Calculated properties

Mg17Sr2(0001) slab (P6_3/mmc), outermost layer Mg, subsurface Sr2Mg6 by DFT (r2SCAN) -> vacuum work function 3.45 eV
Zn3Pd2Ni(103) slab (P4/mmm), outermost layer Zn3Pd2Ni, subsurface Zn3Pd2Ni by DFT (r2SCAN) -> vacuum work function 4.76 eV